Simulation summary

LiPtAl2 (Fm-3m) | RPBE + Boltzmann transport with electron-phonon scattering (remark: the same calculation in r2SCAN missed its lab check on Hall coefficients for a constant mean free path) | ordinary Hall coefficient for ωcτ ≪ 1 at 295 K (RH < 0 for electrons) 1.88 ×10⁻¹⁰ m³/C | phonon-limited μH(295 K) 27 cm²/(V s)
Y5Pd2In4 (Pbam), r2SCAN structure, axes c < a < b | r²SCAN + Boltzmann transport with a constant mean free path (remark: this method missed its lab check; a component's sign depends on the scattering that is assumed; so anisotropic that a polycrystal's value can lie far from the mean) | ordinary Hall effect (OHE) coefficient in a weak a-axis magnetic field at 295 K (negative for electrons) -3.70 ×10⁻¹⁰ m³/C | normal Hall coefficient at 295 K (low field along b, negative for n-type conduction) 0.538 ×10⁻¹⁰ m³/C | low-field ordinary Hall coefficient RH at 295 K for B ∥ c -4.70 ×10⁻¹⁰ m³/C | ordinary RH at 295 K (low-field limit, directional average, negative if electron-like) -2.62 ×10⁻¹⁰ m³/C
AlB2-type ZrB2 (P6/mmm), r2SCAN structure | LAK + Boltzmann transport with a constant relaxation time (remark: the same calculation in r2SCAN missed its lab check on Hall coefficients for a constant mean free path) | ordinary Hall effect (OHE) coefficient in a weak a-axis magnetic field at 295 K (negative for electrons) -21.3 ×10⁻¹⁰ m³/C | low-field ordinary Hall coefficient RH at 295 K for B ∥ c -12.7 ×10⁻¹⁰ m³/C | ordinary RH at 295 K (low-field limit, directional average, negative if electron-like) -18.4 ×10⁻¹⁰ m³/C
NaAlGe (P4/nmm), r2SCAN structure | r²SCAN + SOC + Boltzmann transport with a constant relaxation time (remark: the same calculation in r2SCAN missed its lab check on Hall coefficients for a constant mean free path; so anisotropic that a polycrystal's value can lie far from the mean) | ordinary Hall effect (OHE) coefficient in a weak a-axis magnetic field at 295 K (negative for electrons) 123 ×10⁻¹⁰ m³/C | low-field ordinary Hall coefficient RH at 295 K for B ∥ c -83.8 ×10⁻¹⁰ m³/C | ordinary RH at 295 K (low-field limit, directional average, negative if electron-like) 53.9 ×10⁻¹⁰ m³/C
B11 TiCu, r2SCAN structure | PBEsol + Boltzmann transport with a constant relaxation time (remark: the same calculation in r2SCAN missed its lab check on Hall coefficients for a constant mean free path; a component's sign depends on the scattering that is assumed) | ordinary Hall effect (OHE) coefficient in a weak a-axis magnetic field at 295 K (negative for electrons) 0.278 ×10⁻¹⁰ m³/C | low-field ordinary Hall coefficient RH at 295 K for B ∥ c 0.566 ×10⁻¹⁰ m³/C | ordinary RH at 295 K (low-field limit, directional average, negative if electron-like) 0.374 ×10⁻¹⁰ m³/C
lanthanum hydride La2H5 (I41/amd, no. 141), r2SCAN structure | r²SCAN + SOC + Boltzmann transport with a constant relaxation time (remark: the same calculation in r2SCAN missed its lab check on Hall coefficients for a constant mean free path; the mean Hall coefficient's sign depends on the scattering that is assumed) | ordinary Hall effect (OHE) coefficient in a weak a-axis magnetic field at 295 K (negative for electrons) -0.668 ×10⁻¹⁰ m³/C | low-field ordinary Hall coefficient RH at 295 K for B ∥ c 17.4 ×10⁻¹⁰ m³/C | ordinary RH at 295 K (low-field limit, directional average, negative if electron-like) 5.34 ×10⁻¹⁰ m³/C
zirconium tin selenide Zr5Sn3Se (P63/mcm, no. 193), r2SCAN structure | PBEsol + Boltzmann transport with a constant relaxation time (remark: the same calculation in r2SCAN missed its lab check on Hall coefficients for a constant mean free path; the mean Hall coefficient's sign depends on the scattering that is assumed; so anisotropic that a polycrystal's value can lie far from the mean) | ordinary Hall effect (OHE) coefficient in a weak a-axis magnetic field at 295 K (negative for electrons) 9.39 ×10⁻¹⁰ m³/C | low-field ordinary Hall coefficient RH at 295 K for B ∥ c -2.49 ×10⁻¹⁰ m³/C | ordinary RH at 295 K (low-field limit, directional average, negative if electron-like) 5.43 ×10⁻¹⁰ m³/C
TaSiAs (P4/nmm, no. 129), r2SCAN structure | LAK + Boltzmann transport with a constant relaxation time (remark: the same calculation in r2SCAN missed its lab check on Hall coefficients for a constant mean free path; the mean Hall coefficient's sign depends on the scattering that is assumed) | ordinary Hall effect (OHE) coefficient in a weak a-axis magnetic field at 295 K (negative for electrons) -3.25 ×10⁻¹⁰ m³/C | low-field ordinary Hall coefficient RH at 295 K for B ∥ c -4.05 ×10⁻¹⁰ m³/C | ordinary RH at 295 K (low-field limit, directional average, negative if electron-like) -3.52 ×10⁻¹⁰ m³/C
Ba-Sn compound Ba5Sn3 (I4/mcm, no. 140), r2SCAN structure | HSE06 + Boltzmann transport with a constant relaxation time (remark: the same calculation in r2SCAN missed its lab check on Hall coefficients for a constant mean free path; its Fermi surface is small, so slight doping could change this greatly; so anisotropic that a polycrystal's value can lie far from the mean) | ordinary Hall effect (OHE) coefficient in a weak a-axis magnetic field at 295 K (negative for electrons) -266 ×10⁻¹⁰ m³/C | low-field ordinary Hall coefficient RH at 295 K for B ∥ c 277 ×10⁻¹⁰ m³/C | ordinary RH at 295 K (low-field limit, directional average, negative if electron-like) -84.7 ×10⁻¹⁰ m³/C
BaNi2P2 (I4/mmm), r2SCAN structure | r²SCAN + Boltzmann transport with a constant relaxation time (remark: this method missed its lab check on Hall coefficients for a constant mean free path; a component's sign depends on the scattering that is assumed; so anisotropic that a polycrystal's value can lie far from the mean) | ordinary Hall effect (OHE) coefficient in a weak a-axis magnetic field at 295 K (negative for electrons) -0.809 ×10⁻¹⁰ m³/C | low-field ordinary Hall coefficient RH at 295 K for B ∥ c -0.182 ×10⁻¹⁰ m³/C | ordinary RH at 295 K (low-field limit, directional average, negative if electron-like) -0.600 ×10⁻¹⁰ m³/C
α-Ca, r2SCAN structure | LAK + Boltzmann transport with a constant mean free path (remark: the same calculation in r2SCAN missed its lab check) | ordinary Hall coefficient for ωcτ ≪ 1 at 295 K (RH < 0 for electrons) 0.005 ×10⁻¹⁰ m³/C
Mn5Si3-type Ti5Si3, r2SCAN structure | LAK + Boltzmann transport with a constant mean free path (remark: the same calculation in r2SCAN missed its lab check) | ordinary Hall effect (OHE) coefficient in a weak a-axis magnetic field at 295 K (negative for electrons) 0.236 ×10⁻¹⁰ m³/C | low-field ordinary Hall coefficient RH at 295 K for B ∥ c 1.29 ×10⁻¹⁰ m³/C | ordinary RH at 295 K (low-field limit, directional average, negative if electron-like) 0.588 ×10⁻¹⁰ m³/C
rhenium germanide Re3Ge7 (Cmcm, no. 63), r2SCAN structure, axes a < b < c | r²SCAN + SOC + Boltzmann transport with a constant mean free path (remark: the same calculation in r2SCAN missed its lab check; so anisotropic that a polycrystal's value can lie far from the mean) | ordinary Hall effect (OHE) coefficient in a weak a-axis magnetic field at 295 K (negative for electrons) -50.2 ×10⁻¹⁰ m³/C | normal Hall coefficient at 295 K (low field along b, negative for n-type conduction) -7.79 ×10⁻¹⁰ m³/C | low-field ordinary Hall coefficient RH at 295 K for B ∥ c -4.40 ×10⁻¹⁰ m³/C | ordinary RH at 295 K (low-field limit, directional average, negative if electron-like) -20.8 ×10⁻¹⁰ m³/C
lithium lanthanum germanide LiLaGe2 (Pnma, no. 62), r2SCAN structure, axes b < a < c | HSE06 + Boltzmann transport with a constant mean free path (remark: the same calculation in r2SCAN missed its lab check; so anisotropic that a polycrystal's value can lie far from the mean) | ordinary Hall effect (OHE) coefficient in a weak a-axis magnetic field at 295 K (negative for electrons) -4.25 ×10⁻¹⁰ m³/C | normal Hall coefficient at 295 K (low field along b, negative for n-type conduction) -9.93 ×10⁻¹⁰ m³/C | low-field ordinary Hall coefficient RH at 295 K for B ∥ c 4.85 ×10⁻¹⁰ m³/C | ordinary RH at 295 K (low-field limit, directional average, negative if electron-like) -3.11 ×10⁻¹⁰ m³/C
B2 AuCd (Pm-3m), r2SCAN structure | HSE06 + Boltzmann transport with a constant mean free path (remark: the same calculation in r2SCAN missed its lab check; the lattice has imaginary phonons at 295 K in one or more functionals; the mean Hall coefficient's sign depends on the scattering that is assumed) | ordinary Hall coefficient for ωcτ ≪ 1 at 295 K (RH < 0 for electrons) 0.475 ×10⁻¹⁰ m³/C
niobium cobalt silicide Nb4CoSi (P4/mcc, no. 124), r2SCAN structure | LAK + Boltzmann transport with a constant mean free path (remark: the same calculation in r2SCAN missed its lab check; a component's sign depends on the scattering that is assumed) | ordinary Hall effect (OHE) coefficient in a weak a-axis magnetic field at 295 K (negative for electrons) 2.25 ×10⁻¹⁰ m³/C | low-field ordinary Hall coefficient RH at 295 K for B ∥ c 1.00 ×10⁻¹⁰ m³/C | ordinary RH at 295 K (low-field limit, directional average, negative if electron-like) 1.83 ×10⁻¹⁰ m³/C
δ-Pd2Al3 | r²SCAN + Boltzmann transport with electron-phonon scattering (remark: this method missed its lab check on Hall coefficients for a constant mean free path) | ordinary Hall effect (OHE) coefficient in a weak a-axis magnetic field at 295 K (negative for electrons) 2.59 ×10⁻¹⁰ m³/C | low-field ordinary Hall coefficient RH at 295 K for B ∥ c 3.91 ×10⁻¹⁰ m³/C | ordinary RH at 295 K (low-field limit, directional average, negative if electron-like) 3.03 ×10⁻¹⁰ m³/C | phonon-limited μH at 295 K (from directional averages) 49 cm²/(V s)
Zr-Zn-Sn compound Zr5ZnSn3 (P63/mcm, no. 193), r2SCAN structure | r²SCAN + Boltzmann transport with a constant relaxation time (remark: this method missed its lab check on Hall coefficients for a constant mean free path; so anisotropic that a polycrystal's value can lie far from the mean) | ordinary Hall effect (OHE) coefficient in a weak a-axis magnetic field at 295 K (negative for electrons) -2.82 ×10⁻¹⁰ m³/C | low-field ordinary Hall coefficient RH at 295 K for B ∥ c 11.3 ×10⁻¹⁰ m³/C | ordinary RH at 295 K (low-field limit, directional average, negative if electron-like) 1.90 ×10⁻¹⁰ m³/C
MgZn2-type Cu2Cd, r2SCAN structure | HSE06 + Boltzmann transport with a constant mean free path (remark: the same calculation in r2SCAN missed its lab check) | ordinary Hall effect (OHE) coefficient in a weak a-axis magnetic field at 295 K (negative for electrons) 0.007 ×10⁻¹⁰ m³/C | low-field ordinary Hall coefficient RH at 295 K for B ∥ c -1.05 ×10⁻¹⁰ m³/C | ordinary RH at 295 K (low-field limit, directional average, negative if electron-like) -0.345 ×10⁻¹⁰ m³/C
TlCu6S4 (I4/mmm), r2SCAN structure | r²SCAN + SOC + Boltzmann transport with a constant mean free path (remark: the same calculation in r2SCAN missed its lab check; so anisotropic that a polycrystal's value can lie far from the mean) | ordinary Hall effect (OHE) coefficient in a weak a-axis magnetic field at 295 K (negative for electrons) 5.90 ×10⁻¹⁰ m³/C | low-field ordinary Hall coefficient RH at 295 K for B ∥ c 9.92 ×10⁻¹⁰ m³/C | ordinary RH at 295 K (low-field limit, directional average, negative if electron-like) 7.24 ×10⁻¹⁰ m³/C
Li-Pt compound LiPt2 (Fd-3m, no. 227), r2SCAN structure | PBEsol + Boltzmann transport with a constant relaxation time (remark: the same calculation in r2SCAN missed its lab check on Hall coefficients for a constant mean free path) | ordinary Hall coefficient for ωcτ ≪ 1 at 295 K (RH < 0 for electrons) 1.99 ×10⁻¹⁰ m³/C
copper tin telluride Cu5Sn2Te7 (C2, no. 5), r2SCAN structure, axes b < c < a | LAK + Boltzmann transport with a constant mean free path (remark: the same calculation in r2SCAN missed its lab check; without dispersion, so weakly bound layers or chains may lie too far apart) | ordinary RH at 295 K (low-field limit, directional average, negative if electron-like) 16.6 ×10⁻¹⁰ m³/C
CsCl-type RuSi (Pm-3m), r2SCAN structure | r²SCAN + Boltzmann transport with a constant relaxation time (remark: this method missed its lab check on Hall coefficients for a constant mean free path; the mean Hall coefficient's sign depends on the scattering that is assumed) | ordinary Hall coefficient for ωcτ ≪ 1 at 295 K (RH < 0 for electrons) -1.28 ×10⁻¹⁰ m³/C
La-Ni-In compound La5Ni6In11 (Cmmm, no. 65), r2SCAN structure, axes c < a < b | r²SCAN + SOC + Boltzmann transport with a constant mean free path (remark: the same calculation in r2SCAN missed its lab check; so anisotropic that a polycrystal's value can lie far from the mean) | ordinary Hall effect (OHE) coefficient in a weak a-axis magnetic field at 295 K (negative for electrons) -3.55 ×10⁻¹⁰ m³/C | normal Hall coefficient at 295 K (low field along b, negative for n-type conduction) 12.8 ×10⁻¹⁰ m³/C | low-field ordinary Hall coefficient RH at 295 K for B ∥ c -10.3 ×10⁻¹⁰ m³/C | ordinary RH at 295 K (low-field limit, directional average, negative if electron-like) -0.337 ×10⁻¹⁰ m³/C